Formula  Space group  Case  Method  Remark  Result  lab value
KScS<sub>2</sub>  C2, No. 5  on the lattice of KAlS2  DFT-PBEsol  -  electron effective mass m* 1.95 m0  -
CdTiN<sub>2</sub>  I-42d, No. 122  on the lattice of ZnTiN2  DFT (r2SCAN)  -  electron effective mass m* 0.51 m0  -
Pt<sub>8</sub>Cu  I4/mmm, No. 139  -  DFT-PBEsol  -  minimum optical phonon frequency ω<sub>min</sub> at the Γ point (imaginary modes negative) 97.40 cm⁻¹  -
Sc<sub>2</sub>Ru<sub>3</sub>Co  R-3m, No. 166  +1% uniaxial strain along [0001]  WC  -  magnetic moment 0.08 Bohr magnetons per atom  -
NdCuIn3  I4mm  -  DFT-PBEsol  -  E<sub>form</sub> -0.34 eV per atom  -
ordered InP<sub>0.5</sub>As<sub>0.5</sub>  P-4m2, No. 115  -  DFT (r2SCAN)  -  minimum optical phonon frequency ω<sub>min</sub> at the Γ point (imaginary modes negative) 60.71 cm⁻¹  -
Ti<sub>2</sub>MoNi  P4/mmm, No. 123  -  MS1  -  E<sub>form</sub> -0.28 eV per atom  -
CoNi<sub>5</sub>Ge<sub>3</sub>  Amm2, No. 38  -  DFT (r2SCAN)  -  computed bandgap 0.00 eV  -
Zn2LaBiO6  R-3  -  hybrid DFT (HSE06)  -  mean atomic volume 14.2 Å³/atom  -
Pd<sub>4</sub>Mg<sub>3</sub>Al  P4/mmm, No. 123  P4/mmm order with 33% unlike pairs  hybrid DFT (HSE06)  doubtful: it includes the strain energy of another functional's geometry  E − E(Im-3m ordering) -8.783 meV per atom  -
CuLaOTe  P4/nmm, No. 129  -  DFT (r2SCAN)  -  computed bandgap 1.51 eV  band gap = 2.3 eV (ZrCuSiAs type, direct)
MgAg<sub>2</sub>TiSe<sub>4</sub>  I-4, No. 82  -  DFT (r2SCAN)  -  E<sub>form</sub> -0.85 eV per atom  -